DFT results

monoclinic Mg2 Mo1 N3 in C2/c by DFT (r2SCAN) → mean distance from the Mo site to its 5 nearest neighbours 2.022 Å
monoclinic C5 Mo6 in C2/m by DFT-PBEsol → mean distance from the Mo site to its 5 nearest neighbours 2.140 Å